Computed values

Q: What does r²SCAN+rVV10 give for Hg1 Pd1 Se2 (C2/m)?
A: The nearest neighbours (Pd–Se) is 2.47 Å and the nearest neighbours (Hg–Se) is 2.51 Å.

Task: estimate the DFT-r2SCAN result for Al3 La2 Li1 (R-3m).
Answer: states at the Fermi level 0.50 per eV per atom

Task: estimate the DFT-r2SCAN result for Y6AgAl5 (Cmmm).
Answer: interband ε2 (0.5 eV) 20, interband ε2 (0.75 eV) 12, interband ε2 (1 eV) 17, interband ε2 (1.25 eV) 25, interband ε2 (1.5 eV) 35 and interband ε2 (2 eV) 27

Q: What does DFT-r2SCAN give for Ag1 Au7 Ga3 (C2/m)?
A: The mean Bader basin volume (Ag) is 18.0 Å³, the mean Bader basin volume (Au) is 21.0 Å³ and the mean Bader basin volume (Ga) is 13.2 Å³.

Task: estimate the DFT-r2SCAN result for Mg4IrAg3 (P4/mmm).
Answer: elastic constant (C11) 127 GPa, elastic constant (C12) 71.2 GPa, elastic constant (C13) 67.2 GPa, elastic constant (C33) 105 GPa, elastic constant (C44) 62.5 GPa and elastic constant (C66) 62.8 GPa

Task: estimate the r²SCAN+rVV10 result for H1 K1 Se3 (P-1).
Answer: volume 26.6 Å³/atom

Q: What does DFT-r2SCAN give for HfSb (P213)?
A: The states at Fermi level with spin-orbit coupling is 0.40 per eV per atom.

Q: What does r²SCAN+U give for SrLaVO4 (I4mm)?
A: The electron density of states mass is 2.2 m_e, the effective density of conduction states at 300 K is 8.5e+19 per cm³, the distance to the next conduction band of its spin is 0.88 eV, the hole mass is 9.4 m_e, the hole density of states mass is 12 m_e and the effective density of valence states at 300 K is 1.1e+21 per cm³.